{"compound": "InAs", "space_group": "F-43m", "system": "in uniaxial strain normal to (110), lateral lattice held", "method": "r²SCAN", "true stress at 1.2% tensile strain [GPa]": 1.18, "true stress at 3% tensile strain [GPa]": 2.85, "true stress at 6% tensile strain [GPa]": 5.25, "true stress at 9% tensile strain [GPa]": 7.21, "true stress at 12% tensile strain [GPa]": 8.74, "true stress at 15% tensile strain [GPa]": 9.89}
{"compound": "NaCl", "space_group": "Fm-3m", "system": "in tension along [111], other stresses relaxed", "method": "RPBE", "remark": "past the first instability in r2SCAN", "true stress at 52.5% tensile strain [GPa]": 9.58, "true stress at 55% tensile strain [GPa]": 9.49, "true stress at 57.5% tensile strain [GPa]": 9.38}
{"compound": "Rh2Si", "space_group": "Pnma", "system": "Co2Si-type structure, axes b < a < c, in tension along [100], other stresses relaxed", "method": "r²SCAN", "true stress at 1% tensile strain [GPa]": 0.85, "true stress at 2.5% tensile strain [GPa]": 2.03, "true stress at 5% tensile strain [GPa]": 3.66, "true stress at 7.5% tensile strain [GPa]": 5.11, "true stress at 10% tensile strain [GPa]": 6.67, "true stress at 12.5% tensile strain [GPa]": 8.48}
{"compound": "Mo3Si", "space_group": "Pm-3n", "system": "Cr3Si-type structure, in tension along [100], other stresses relaxed", "method": "PBEsol", "true stress at 1% tensile strain [GPa]": 4.13, "true stress at 2.5% tensile strain [GPa]": 9.75, "true stress at 5% tensile strain [GPa]": 17.7, "true stress at 7.5% tensile strain [GPa]": 24.1, "true stress at 10% tensile strain [GPa]": 29.2, "true stress at 12.5% tensile strain [GPa]": 33.1}